Computed values

| crystal | space group | case | method | mean lattice thermal conductivity in r2SCAN with dispersion forces at 300 K [W/(m K)] | lattice thermal conductivity in its worst direction at 300 K by the Boltzmann equation in r2SCAN [W/(m K)] | ratio of the best direction's lattice thermal conductivity to the worst's at 300 K by the Boltzmann equation in r2SCAN | mean width of the phonons, as a share of their frequency, at 300 K by the Boltzmann equation in r2SCAN [%] | share of the lattice thermal conductivity that is tunnelling between modes at 300 K by the Boltzmann equation in r2SCAN [%] |
|---|---|---|---|---|---|---|---|---|
| NaTmZnS3 | R3m | temperature: 300 | Boltzmann equation in r2SCAN+rVV10 | 4.7 | 2.05 | 2.91 | 1.91 | 1.80 |